Calculated properties

* Ti15InTl2O12Te6 [P4/mmm]: r²SCAN formation energy -2.1 eV/atom
* Zr5SnB8Bi [P3m1]: r²SCAN+rVV10 calculated VBM–CBM gap 0.0 eV
* V15LaF48 [P-1]: r²SCAN+U largest local moment 1.55 Bohr magnetons, saturation magnetization 0.42 T, min(E_non-FM) − E_FM 1 meV per magnetic atom
* La3YO6 [Ibca]: r²SCAN+U, at the ground state's structure Ce(III) 5d level depth below E_C (est.) 0.33 eV
* Rb3Tl4I7 [R3]: r²SCAN modulus of elasticity in shear 6 GPa, Young's modulus 15 GPa
* Al2Ca3Te2O12 [P1]: r²SCAN crystallographic density D_x 4.86 g/cm³, ΔE vs. competing phases 70 meV/atom, cohesion energy 5.18 eV/atom
* Na3Li2Cu5O6F2 [P21/m], (001) surface, slab: large: r²SCAN O adsorption energy (r2SCAN) 4.13 eV, OOH adsorption energy (r2SCAN) 4.57 eV, atomic oxygen adsorption energy minus OOH adsorption energy from the r²SCAN meta-GGA -0.45 eV
* SnAg2BaS4 [I222]: DD-r²SCANH with spin-orbit coupling difference between the lowest direct and fundamental band gaps (E_dir − E_g) in DD-r2SCANH 0.51 eV
* RuNi23O24 [C2/m]: r²SCAN+U net spin moment 0.0 μB/atom
* ordered GeTe0.25Se0.75 [P63mc]: r²SCAN+rVV10 crystallographic density D_x 5.44 g/cm³, ΔE vs. competing phases 6 meV/atom, cohesion energy 3.55 eV/atom
* Ti6Hf2BaLi6O20 [R-3], V_O^0 defect: r²SCAN+U change in total cell magnetization due to one vacancy 2 Bohr magnetons
* PbGe51 [P1]: r²SCANh atomic volume 23 Å³/atom
* In19As14Te7 [P31m]: r²SCAN formation energy -0.4 eV/atom
* Mg2ZnTe3O12 [P-31m]: HSE06 calculated VBM–CBM gap 3.4 eV
* HgBaSe [P63/mmc]: r²SCAN+rVV10 crystallographic density D_x 7.46 g/cm³, ΔE vs. competing phases 99 meV/atom, cohesion energy 3.39 eV/atom
* V2Ba4O8Te [R-3m]: r²SCAN net spin moment 0.0 μB/atom